Simulation summary

Nb2W2O11 (R-3m), sheet, 2 layers | r2SCAN+D3(BJ) | cleavage energy: 0.59 J m-2
Ru2Al3 (I4/mmm), Co substituting for Ru, 1 in 10 | mBEEF | electronic DOS in a window of about ±0.4 eV centered on the Fermi energy: 0.249 states/eV per atom
Pt8Cu (I4/mmm) | PBEsol | bulk modulus B0: 276 GPa
La2Zr3Zn2 (R3m), (11-20) surface, 12.7 Å film | PBEsol | electronic DOS in a window of about ±0.2 eV centered on the Fermi energy: 1.088 states/eV per atom
CrRh8 (I4/mmm) | MS-PBEl | electronic DOS in a window of about ±0.4 eV centered on the Fermi energy: 1.016 states/eV per atom
TiMo7 (P2/m), neutral missing Mo atom (site 1 of 4), supercell of 32 atoms, under molybdenum-rich conditions | PET-OMAD-S (machine-learned potential) | formation energy: 3.33 eV
TiNbVIr, (110) surface slab, approx. thickness 13 Å, Ru instead of the outermost Ir | PBEsol | average nearest-neighbor distance: 2.580 Å | out-of-plane distance between the outermost atoms: 11.10 Å | distance from a substituted site to the nearest host atom in the film: 2.481 Å
LaRhPdP2 (P4/nmm), (100)-oriented surface, thickness t = 4.2 Å | PBEsol | electronic DOS in a window of about ±0.2 eV centered on the Fermi energy: 0.871 states/eV per atom
Ag3PSe4 (Pmn2_1), (100)-oriented surface, thickness t = 3.9 Å | LDA (remark: doubtful: it includes the strain energy of another functional's geometry) | specific surface energy: 0.59 J m-2
Fe2Co (P-6m2) | HSEsol (remark: doubtful: a missing or small moment may come from starting with too little spin, or none) | electronic DOS in a window of about ±0.2 eV centered on the Fermi energy: 0.934 states/eV per atom
Nb2Pd9Bi (P4/mmm), neutral missing Pd atom (site 4 of 4), relative to the pure elements, supercell of 24 atoms | vdW-DF3-opt2 (remark: doubtful: it includes the strain energy of another functional's geometry) | formation energy: 1.44 eV
Ba4MgIn (P4/mmm) | PBEsol | bulk modulus B0: 14 GPa